Computed values

GaAl3P4 (space group P-43m), interstitial Si, an ordered alloy by r2SCAN with HSE06 band edges (remark: a lower state may be missing; the guest may have taken a host atom's site; a further charge may be stable) → max. stable charge state q 4 e
Mo<sub>2</sub>C (space group Pbcn), vacancy-assisted germanium migration, replacing molybdenum, paired with a molybdenum vacancy, with a < c < b by r2SCAN (remark: not checked against measurements) → binding energy of the solute–vacancy pair (positive values mean binding) 1.25 eV
amorphous Ga-Zn oxide (Ga:Zn = 2:1), Ga atom (bonded to 4 O at 1.81 to 1.86 Å) (the higher in coupling of 2 such), defect-free, quenched sample 5 by HSE06 on r2SCAN geometries (remark: such values missed their lab check; a learned potential made the glass) → ⁷¹Ga C_Q 11.3 MHz
aqueous cleavage of the Si-O bond of SiH2(SiH3)-OH (a cluster model of silicon) by water (helped by H3PO4), 1 M etchant, 3 more waters treated explicitly, associative channel by r2SCAN-D4/SMD//B3LYP-D4 (remark: this method missed its lab check; in ωB97M-V/SMD it lies below a neighboring minimum, so is no barrier from that side) → Gibbs free energy difference ΔG at 25 °C of transition state 1 (Si-O formation accompanied by H transfer) with respect to the sum of the isolated reactants 52.1 kJ/mol
elementary step *HfNCl<sub>3</sub> → *HfCl<sub>3</sub> + *N on the Hf/N-terminated (100) facet of HfN by rev-vdW-DF2 (remark: the saddle has no imaginary mode on a rigid slab; the barrier may be too low, as DFT didn't follow the whole path) → Hf-N separation at the saddle point for the dissociating bond 2.87 Å, transition-state net Bader charge of the adsorbate -1.36 e, zero-point vibrational energy correction to the forward reaction barrier -0.03 eV
Pt(111) with a terrace F density of 3.7 per nm², etch step *PtF5 + *F → PtF6(g) (the Pt is an adatom, and takes F from the terrace), A = 1.07 nm² per surface cell by rev-vdW-DF2//r2SCAN+rVV10 (remark: not checked against measurements) → E(adsorbed product, lowest form found) − E(reactant state) 0.03 eV
NO on Si-precovered (15.6 nm⁻²), Si-terminated NiSi<sub>2</sub>(111), lateral cell area: 1.15 nm² by rev-vdW-DF2 (remark: this method missed its lab check on clean surfaces; the surface itself rearranges) → adsorption energy (negative values indicate binding) -1.66 eV, coverage-induced change in adsorption energy from the clean surface (positive if weaker) -0.03 eV
amorphous In-Zn oxide (In:Zn = 1:1), O atom (bonded to 3 In and 1 Zn; 3.99 Å from the defect) at interstitial H (charge -1; as H on metal; nearest metals In at 1.9 Å, In at 2.0 Å, In at 2.6 Å, In at 3.2 Å and In at 3.5 Å) by LAK on r2SCAN geometries (remark: such values missed their lab check; a learned potential made the glass; usually not the lowest form at this charge) → ¹⁷O quadrupole coupling C_Q (eQV_zz/h) -2.36 MHz
W_Mg-doped MgZnO<sub>2</sub> (Pmc21) at 6.25% site fraction, 1.3×10²¹ W/cm³, ordered alloy host, neutral periodic dopants, undoped r2SCAN lattice kept, Wyckoff site symmetry m, no SOC by r2SCAN (remark: not checked against measurements; another form is close in energy, and other methods may prefer it) → calculated mean energy of the majority-spin W d level in the gap relative to the VBM 2.48 eV, calculated low-energy edge of the majority-spin tungsten d level in the forbidden gap, referenced to the valence band top 2.21 eV, calculated top of the majority-spin-channel W d defect band in the gap, referenced to the VBM 2.66 eV, electron filling of the spin-majority W d-derived gap level 100 %, localization on W of the majority-spin W d level in the gap 65 %
charge-compensated Tb-doped tetragonal ZrO<sub>2</sub> (P42/nmc) with Tb on 6.25% of cation sites and vacancies on 1.56% of O sites, zero stress, one Zr<sub>30</sub>Tb<sub>2</sub>O<sub>63</sub> special quasirandom structure (SQS) by HSE06 on r2SCAN+rVV10 geometries (remark: not checked against measurements; 4f levels left out) → highest occupied level relative to that of the polar Pca2_1 phase, aligned at the anions -0.14 eV, anion-aligned conduction band edge, with the polar Pca21 phase's conduction band edge as zero 0.48 eV
first saddle point along the reaction coordinate for Al–N cleavage by HF<sub>2</sub>⁻ in water (AlN modeled as an Al(OH)<sub>2</sub>(H<sub>2</sub>O)-NHAl(OH)<sub>2</sub>(H<sub>2</sub>O) cluster), 3 further explicit waters, etchant at 1 mol/L, a path on which the metal first binds the new group; at this point: Al-F forms by ωB97M-V/SMD//B3LYP-D4 → Al-F WBO (bond being formed) 0.15
germanium dangling bond with two Ge neighbors and one O neighbor, near the interface between Ge(001) and HfO<sub>2</sub>, 0.4 Å into the Ge from interface 2, the lower (001) face of Ge against HfO2, total charge 0, reaction: Ge• + HF → Ge-F + H by RPBE (remark: one path at one site in one model; may include a change elsewhere in the stack; not checked against measurements) → reaction energy for infinitely separated reactants and products 2.07 eV
zirconium adatom on hafnium (0001) by RPBE (remark: the same calculation in r2SCAN+rVV10 missed its lab check on barriers; the slab's magnetism may be an artefact) → adatom migration barrier for hopping in the most favorable direction 0.059 eV
cubic Y<sub>2</sub>O<sub>3</sub> (space group Ia-3), F<sub>O</sub>–Si<sub>Y</sub>, charge -2, on the Y site with 6 O at 2.25 to 2.33 Å, atom: Y with 1 F at 2.19 Å and 5 O at 2.19 to 2.41 Å, 2.2 Å from the defect by r2SCAN ΔSCF (remark: such values missed their lab check, which had only other elements) → Y 3d BE shift due to initial-state effects, relative to the same lattice site in the pristine bulk -0.44 eV
amorphous In-Ga-Zn-O (In:Ga:Zn = 3:1:1), 12 O atoms (those within 4 Å of the defect) at interstitial H (charge -1; as H on metal; nearest metals In at 1.8 Å, In at 2.3 Å, In at 2.7 Å, In at 3.0 Å and Ga at 3.2 Å) by r2SCAN (remark: not checked against measurements; a learned potential made the glass; usually not the lowest form at this charge; without the cell's charged background, about 0.2 eV higher per unit of positive charge) → average initial-state O 1s BE shift vs. the same atoms in the defect-free cell -0.12 eV
amorphous Ta2O5, reaction Ta-O + HCl → Ta-Cl + H-O of one molecule with one Ta-O bond, at one 1.89 Å bond picked for a low transition state, with the attacked Ta bonded to 5 O, and the leaving O to 2 Ta at an angle of 160° to the bond, with the molecule beside it, before it reacts by r2SCAN+rVV10 (remark: a learned potential made the glass) → distance between the attacked Ta and the leaving O 1.90 Å, Ta–Cl_mol distance at the attacked Ta 3.01 Å, internuclear distance r from the transferred H to the Cl of the attacking molecule 1.32 Å, interatomic distance between the departing O and the migrating H 2.30 Å
CH<sub>3</sub>CHC* → CH<sub>2</sub>CHC* + H* on D0₂₃-ZrAl<sub>3</sub>(110), Al-terminated by RPBE//rev-vdW-DF2 → forward barrier E<sub>a</sub>,fwd, referenced to the adsorbed reactant 1.26 eV
aqueous Al(OH)<sub>2</sub>(H<sub>2</sub>O)-NHAl(OH)<sub>2</sub>(H<sub>2</sub>O) + HBr reaction (Al–N cleavage, AlN cluster model), 3 additional explicit water molecules, 1 M preassociated etchant, incoming ligand binds to the metal first by ωB97M-V/SMD//B3LYP-D4 (remark: this method missed its lab check; the change with temperature is unreliable; the metal has fewer neighbors than in many solids, so may react far more easily than its film; the metal may hold too few waters; ωB97M-V's barriers on metals are below measured ones; forms with a further bridge, which can be much lower, were left out) → overall free-energy barrier ΔG‡ (80 °C, largest climb from the reactants or any earlier minimum) 78.5 kJ/mol, lg(k/s⁻¹) per bond from Eyring theory at 80 °C and c(preassociated etchant) = 1 mol/L 1.2
hydroxylated anatase TiO<sub>2</sub>(001) slab with 4.7 terminally bound OH per nm² of surface, I atom (in I2Ti; bonded to Ti; accepting an H bond from O; one of 2 alike) of the adsorbed product of the step O-H* + O-TiI3* → (O)2TiI2* + HI (earlier: TiI4 binds at O-H and loses I as HI), 0.78 nm⁻² coverage by PBEsol ΔSCF on r2SCAN+rVV10 geometries (remark: its lab check passed, but had no case like this; the real surface's full reconstruction is left out; the product may have lower forms) → E<sub>B</sub>(I 3d5/2) (adsorbate-free surface E<sub>vac</sub> = 0, calibrated to one experimental line) 625.09 eV
reaction ScCp2Cl* → Sc(cyclo[CCHCHCHCH])CpCl* + H* on Al/Sc-terminated Al3Sc(111) precovered with 3.4 CH3CH(CH2)CH3 per nm², lateral cell area: 2.03 nm² by harmonic transition-state theory on optB88-vdW//rev-vdW-DF2 (remark: the same calculation in rev-vdW-DF2 missed its lab check on clean surfaces' barriers; may be too fast, as any rise to the separated fragments isn't counted) → log10 k<sub>fwd</sub> (s⁻¹) at 200 °C -4.1, log10 k<sub>fwd</sub> (s⁻¹) at 300 °C -1.4, log10 k<sub>fwd</sub> (s⁻¹) at 400 °C 0.6, log10(reaction probability per collision from the gas) at 300 °C, site blocking by the layer ignored -12.4
CoSi<sub>2</sub> (space group Fm-3m), cleavage through a sheet of Sn on Si sites in the (111) plane, fluorite (C1) structure, 2.05 Sn atoms/nm², i.e. 1 per 4 primitive cells of the cleavage plane, no net charge in the cell, fracture between atomic planes separated by 1.53 Å, both surfaces terminated by Si by PBEsol on rescaled r2SCAN geometries (remark: not checked against measurements) → change in work of separation per Sn solute atom vs. the undoped crystal, without surface relaxation -1.19 eV, peak cohesive stress in unrelaxed cleavage, approximated by the stress at r2SCAN's peak-stress opening 25.4 GPa, relative change in maximum cleavage stress with respect to the pristine crystal, estimated at the separation where the r²SCAN traction peaks -13.0 %
monoclinic ZrO2 (space group P21/c), Fe migration by the interstitial mechanism, path: the lowest for long-range travel within one plane, charge 0 by r2SCAN (remark: the supercell may bias an open shell's anisotropy; not checked against measurements) → minimum eigenvalue of ΔP<sub>ij</sub> = P<sub>ij</sub>(saddle) − ⟨P<sub>ij</sub>(ground state)⟩, averaged over orientations, P being the elastic dipole tensor (positive for expansion) -2.4 eV, intermediate principal value of the saddle-point elastic dipole tensor relative to the orientation-averaged ground state (positive = expansive) 12.7 eV, largest eigenvalue of ΔP<sub>ij</sub> = P<sub>ij</sub>(saddle) − ⟨P<sub>ij</sub>(ground state)⟩ averaged over orientations (positive for lattice expansion) 17.1 eV
hydroxylated rutile SnO<sub>2</sub>(110) with 4.7 terminal OH and 4.7 bridging OH per nm², reaction O-H* + GaCl3 → O-GaCl2* + HCl (first ligand exchange), lateral cell area of 1.29 nm² by HSE06-D3(BJ)//r2SCAN+rVV10 (remark: r2SCAN+rVV10 missed its lab check on barriers; a lower path may exist; other bonds change too; sensitive to the slab's thickness) → barrier height referenced to the adsorbed state 1.25 eV, energetic span δE, max(E<sub>j</sub> − E<sub>i</sub>) with state j after state i, desorption included 1.46 eV
am-HfO<sub>2</sub> with a surface F concentration of 6.7 at./nm², Cl atom (bonded to Ti; Cl-Ti 2.20 Å) of intact adsorbed TiCl4, 0.84 nm⁻² coverage by PBEsol ΔSCF on r2SCAN+rVV10 geometries (remark: its lab check passed, but had no case like this; one small patch, and a learned potential made the glass; the surface is metastable, as it has a lower form; a bond of the surface opens) → E<sub>B</sub>(Cl 2p3/2) (adsorbate-free surface E<sub>vac</sub> = 0, calibrated to one experimental line) 203.75 eV
amorphous ternary oxide containing indium and gallium in a mole ratio of 3 to 1, O atom (bonded to 4 In; 3.18 Å from the defect) at an O vacancy (charge +2; the missing O was bonded to 2 In and 1 Ga; nearest metals Ga at 2.0 Å, In at 2.5 Å, In at 3.0 Å, In at 3.2 Å and Ga at 3.4 Å) by r2SCAN (remark: such values missed their lab check; a learned potential made the glass; includes a lasting rearrangement of the glass) → ¹⁷O quadrupole coupling C_Q (eQV_zz/h) -5.12 MHz, asymmetry parameter of the nuclear quadrupole interaction 0.45
amorphous In-Ga-Zn-O (In:Ga:Zn = 1:2:1), In atom (bonded to 6 O; 3.86 Å from the defect) at an O vacancy (charge +2; the missing O was bonded to 1 In and 2 Ga; nearest metals In at 2.4 Å, Ga at 2.4 Å, Zn at 2.7 Å, Zn at 2.8 Å and Zn at 3.0 Å) by r2SCAN (remark: not checked against measurements; a learned potential made the glass; without the cell's charged background, about 0.2 eV higher per unit of positive charge; with the core hole its sign may differ) → initial-state In 1s core-level shift (CLS) from the mean In binding energy in the defect-free film 0.53 eV, In 1s binding energy shift in the initial-state approximation, relative to the same atom without the defect -0.16 eV
a single Ti adatom on Cu(110) under 1.5% of biaxial tension by transition-state theory on PBEsol with r2SCAN+rVV10's prefactor (remark: not checked against measurements; the adatom is metastable, as it's lower once it enters or rearranges the surface; only a scale, as the barrier is under 3 kT) → hopping rate per path in the easiest direction at 250 °C 1.5e+11 s⁻¹, hopping rate per path in the easiest direction at 400 °C 2.9e+11 s⁻¹
zinc-blende CdS, point defect Ba<sub>Cd</sub> by DD-RSH-CAM → transition level ε(2+/0) measured from the VBM 0.38 eV, transition level ε(2+/0) measured down from the CBM 2.30 eV
H(ads) on Al<sub>3</sub>Ta(110) (Al termination, Ta precoverage 15.8 nm⁻²), lateral cell area: 1.4 nm² by rev-vdW-DF2 (remark: this method missed its lab check on clean surfaces) → ΔE<sub>form</sub>, H<sub>2</sub>(g) reference -1.11 eV, coverage-induced change in adsorption energy from the clean surface (positive if weaker) -1.17 eV
Ge, point defect Ag<sub>Ge</sub>, at the measured lattice, charge -2, spin 1/2, about Cs symmetry, nucleus: Ge with 3 Ge at 2.41 to 2.45 Å and 1 Ag at 2.43 Å, 3.95 Å from the atom with the most spin, mean of 2 alike by PBEsol on HSE06 geometries (remark: probably depends on the cell's size; sensitive to the k-mesh; the isotropic part lacks core polarization) → isotropic ⁷³Ge hyperfine constant -14.8 MHz, uniaxial part (A∥ − A<sub>iso</sub>)/2 of the Ge-73 hyperfine tensor -2.10 MHz
GeS<sub>2</sub> with an amorphous structure, one NH3 molecule, at one cell's bottleneck, in a ring of 9 Ge and 9 S atoms, centred 2.21 Å from the nearest atom of the undisturbed glass, closest contact N to Ge 2.17 Å, at the transition state by r2SCAN+rVV10 (remark: a learned potential made the glass; a lower path may be missing; the top is approximate, as no saddle converged) → rigid-host harmonic frequency ω of guest mode 7 (in descending order of frequency) 730 cm⁻¹, rigid-host harmonic frequency ω of guest mode 8 (in descending order of frequency) 670 cm⁻¹, rigid-host harmonic frequency ω of guest mode 9 (in descending order of frequency) 320 cm⁻¹, rigid-host harmonic frequency ω of guest mode 10 (in descending order of frequency) 260 cm⁻¹, rigid-host harmonic frequency ω of guest mode 11 (in descending order of frequency) 140 cm⁻¹
O vacancy–Al complex (2 Al in place of 2 neighbouring Hf) near the interface between monoclinic HfO<sub>2</sub>(001) and amorphous SiO<sub>2</sub>, 0.2 Å from interface 1 in m-HfO<sub>2</sub> by r2SCAN (remark: one site in one model; the defect moves or rebonds away from this site; a nearby site is lower; a lower state of another sort isn't counted; not checked against measurements) → passivation reaction energy (negative if exothermic) exchanging atoms with fcc Al and hcp Hf (Fermi level at mid-gap of monoclinic HfO2) 5.09 eV